{"compound": "Sc3AlN4", "space_group": "R-3m", "method": "LDA (VWN)", "remark": "doubtful: the gap is so narrow that the bands may be crossed or inverted", "theoretical direct band gap [eV]": 1.385}
{"compound": "LuYAl2O6", "space_group": "No. 44", "method": "AM05", "theoretical direct band gap [eV]": 4.455}